compound & case & method & remark & result \\
\hline
Rh(acac)(cod) adsorbed on Rh(111) precovered with 4.5 C2H5 per nm² & 1.57 nm² cell, acac: acetylacetonate, cod: 1,5-cyclooctadiene & rev-vdW-DF2 & - & net Bader charge on the adsorbate 0.01 e; work function change on adsorption -0.16 eV; highest harmonic wavenumber of the adsorbate 3101 cm-1 \\
the reaction Ti(CH3)2* + H* → Ti(CH3)* + CH4* on Si/Ti-terminated C54-TiSi2(131) (axes a < b < c) & - & rev-vdW-DF2 & this method missed its lab check; the saddle is only one stage's, and another may be higher; DFT didn't follow the whole path & activation barrier from the separately adsorbed reactants 1.36 eV \\